Calculated properties

Formula  Symmetry  Method  Remark  Result
Ni₂Sb₂Se₅  P6₃/mmc  r²SCAN+rVV10  -  maximum magnetic moment on an individual atom 1.22 Bohr magnetons; spontaneous magnetization 0.00 T; min(E_non-FM) − EFM -166 meV per magnetic atom
InVO3  Ibca  r²SCAN+U  -  maximum magnetic moment on an individual atom 1.56 Bohr magnetons; spontaneous magnetization 0.00 T; min(E_non-FM) − EFM -1 meV per magnetic atom
lanthanum iron rhodium telluride La₂FeRhTe₆  P1̄  r²SCAN+rVV10  -  maximum magnetic moment on an individual atom 3.13 Bohr magnetons; spontaneous magnetization 0.00 T; spin polarization ratio at the Fermi energy (absolute value) 0.00 %; min(E_non-FM) − EFM -94 meV per magnetic atom
titanium silicide Ti₇Si₃  P6₃mc  r2SCAN  the magnetic order is undecided  maximum magnetic moment on an individual atom 0.13 Bohr magnetons; spontaneous magnetization 0.07 T; spin polarization ratio at the Fermi energy (absolute value) 28 %; min(E_non-FM) − EFM 0.0 meV per magnetic atom
vanadium molybdenum oxide V₂MoO₇  P4mm  r²SCAN+U+rVV10  -  maximum magnetic moment on an individual atom 0.68 Bohr magnetons; spontaneous magnetization 0.00 T; min(E_non-FM) − EFM -26 meV per magnetic atom
copper magnesium oxide CuMg₄O₅  I4/mmm  r2SCAN  the magnetic order is undecided  maximum magnetic moment on an individual atom 0.65 Bohr magnetons; spontaneous magnetization 0.13 T; spin polarization ratio at the Fermi energy (absolute value) 100 %; min(E_non-FM) − EFM 0.0 meV per magnetic atom
zinc hafnium ruthenium oxide ZnHfRuO₆  P2₁/c  r2SCAN  the magnetic order is undecided  maximum magnetic moment on an individual atom 0.87 Bohr magnetons; spontaneous magnetization 0.00 T; spin polarization ratio at the Fermi energy (absolute value) 0.00 %; min(E_non-FM) − EFM -14 meV per magnetic atom
Zn2MnSnO6  P-31c  r²SCAN+U+rVV10  -  maximum magnetic moment on an individual atom 2.70 Bohr magnetons; spontaneous magnetization 0.32 T; min(E_non-FM) − EFM 1 meV per magnetic atom
Ag2Cu2O3  I41/amd  r²SCAN+U  -  maximum magnetic moment on an individual atom 0.63 Bohr magnetons; spontaneous magnetization 0.00 T; min(E_non-FM) − EFM -27 meV per magnetic atom
lanthanum cerium aluminum oxide LaCeAl₂O₆  I4̄2m  r2SCAN  the magnetic order is undecided  maximum magnetic moment on an individual atom 0.95 Bohr magnetons; spontaneous magnetization 0.11 T; min(E_non-FM) − EFM 0.0 meV per magnetic atom
intermetallic FePd₆Ag  Fm3̄m  r2SCAN  -  maximum magnetic moment on an individual atom 3.59 Bohr magnetons; spontaneous magnetization 0.52 T; spin polarization ratio at the Fermi energy (absolute value) 55 %; min(E_non-FM) − EFM 88 meV per magnetic atom
intermetallic V₂CuSn  P4/nmm  r2SCAN  -  maximum magnetic moment on an individual atom 2.27 Bohr magnetons; spontaneous magnetization 0.00 T; spin polarization ratio at the Fermi energy (absolute value) 0.00 %
Au₃IrOF₄  Cmme  r²SCAN+rVV10  the magnetic order is undecided  maximum magnetic moment on an individual atom 0.36 Bohr magnetons; spontaneous magnetization 0.07 T; spin polarization ratio at the Fermi energy (absolute value) 68 %; min(E_non-FM) − EFM 0.0 meV per magnetic atom
lead magnesium iridium oxide Pb₂MgIrO₆  C2/m  HSE06  the magnetic order is undecided  maximum magnetic moment on an individual atom 1.08 Bohr magnetons; spontaneous magnetization 0.00 T
intermetallic ThFe  P2₁/m  PBEsol  -  maximum magnetic moment on an individual atom 1.00 Bohr magnetons; spontaneous magnetization 0.00 T; spin polarization ratio at the Fermi energy (absolute value) 0.00 %
titanium indium carbide TiIn₂C  P4/mmm  r2SCAN  -  maximum magnetic moment on an individual atom 0.40 Bohr magnetons; spontaneous magnetization 0.00 T; spin polarization ratio at the Fermi energy (absolute value) 0.00 %; min(E_non-FM) − EFM -5 meV per magnetic atom
Cu2RuO6  P-1  r2SCAN  -  maximum magnetic moment on an individual atom 0.99 Bohr magnetons; spontaneous magnetization 0.00 T; spin polarization ratio at the Fermi energy (absolute value) 0.00 %
cobalt palladium germanide CoPdGe  Pnma  r2SCAN  -  maximum magnetic moment on an individual atom 0.92 Bohr magnetons; spontaneous magnetization 0.24 T; spin polarization ratio at the Fermi energy (absolute value) 52 %; min(E_non-FM) − EFM 13 meV per magnetic atom
manganese titanium nitride MnTi₃N₃  P4/nmm  r2SCAN  the magnetic order is undecided  maximum magnetic moment on an individual atom 2.63 Bohr magnetons; spontaneous magnetization 0.00 T; spin polarization ratio at the Fermi energy (absolute value) 0.00 %
neodymium manganese iron boride Nd₃Mn₃Fe₈B₄  P6/mmm  r2SCAN  4f moments left out  maximum magnetic moment on an individual atom 2.87 Bohr magnetons; spontaneous magnetization 1.20 T; spin polarization ratio at the Fermi energy (absolute value) 44 %; min(E_non-FM) − EFM 27 meV per magnetic atom
cobalt nickel germanide CoNi₂Ge₂  P2₁/m  r2SCAN  the magnetic order is undecided  maximum magnetic moment on an individual atom 1.39 Bohr magnetons; spontaneous magnetization 0.00 T; spin polarization ratio at the Fermi energy (absolute value) 0.00 %; min(E_non-FM) − EFM -25 meV per magnetic atom
MnRuO₃(SO₄)  P1̄  HSE06+D3  -  maximum magnetic moment on an individual atom 3.23 Bohr magnetons; spontaneous magnetization 0.40 T
indium niobium sulfide In₃NbS₆  Cm  r²SCAN+rVV10  -  maximum magnetic moment on an individual atom 0.46 Bohr magnetons; spontaneous magnetization 0.00 T; min(E_non-FM) − EFM -25 meV per magnetic atom
KMn₂Cu₂AsSe₂  P4mm  r2SCAN  -  maximum magnetic moment on an individual atom 3.93 Bohr magnetons; spontaneous magnetization 0.00 T; min(E_non-FM) − EFM -406 meV per magnetic atom